Formula	Case	Theory	Remark	Result
Si-terminated PtSi(011) with adsorbed cyclo[C(CH₃)(SiCl)CHCHCHCH] (axes b < a < c)	-	RPBE//rev-vdW-DF2	the same calculation in rev-vdW-DF2 missed its lab check; the surface itself rearranges	formation energy (against CH4(g), SiH4(g), HCl(g) and H2(g)) 6.22 eV
adsorbed MoCl on Mo(321) with preadsorbed Si at 16.2 atoms/nm²	supercell area of 1.11 nm²	r²SCAN+rVV10//rev-vdW-DF2	the same calculation in rev-vdW-DF2 missed its lab check on clean surfaces	formation energy (against Mo(s), HCl(g) and H2(g)) -1.44 eV
SiCl adsorbed on Si-terminated IrSi(011) (axes b < a < c)	-	rev-vdW-DF2	this method missed its lab check	formation energy (against SiH4(g), HCl(g) and H2(g)) -1.89 eV
Ru(acac)2(CO) adsorbed on Ru(10-15)	acac: acetylacetonate	r²SCAN+rVV10//rev-vdW-DF2	the same calculation in rev-vdW-DF2 missed its lab check	formation energy (against Ru(s), CH4(g), H2O(g) and H2(g)) 8.81 eV
Ti(CH3CH(CH3)O)2(NH) adsorbed on N/Ti-terminated TiN(100)	-	r²SCAN+rVV10//rev-vdW-DF2	the same calculation in rev-vdW-DF2 missed its lab check	formation energy (against Ti(s), CH4(g), H2O(g), NH3(g) and H2(g)) -0.34 eV
molecular O₂ at an interstitial site in a-InGaZnO₄ with a reduced density of 4.75 g/cm³	adjacent to a void, where the charge 0 state is a triplet O₂ molecule with no metal bound to either O, Fermi energy at the conduction band edge, relative to gaseous O₂	HISS	a learned potential made the glass; not checked against measurements, and a related check on crystals missed; without dispersion; one site in one model	formation energy (charge 0) -0.02 eV; formation energy (charge -1) -1.07 eV
SiH2Cl adsorbed on Si-terminated TaSi2(10-12)	-	RPBE//rev-vdW-DF2	the same calculation in rev-vdW-DF2 missed its lab check	formation energy (against SiH4(g), HCl(g) and H2(g)) -0.99 eV
Cp adsorbed on Si-terminated CoSi2(111) precovered with 2.0 Co(Cp) per nm²	1.49 nm² cell	r²SCAN+rVV10//rev-vdW-DF2	the same calculation in rev-vdW-DF2 missed its lab check on clean surfaces	formation energy (against CH4(g) and H2(g)) 6.55 eV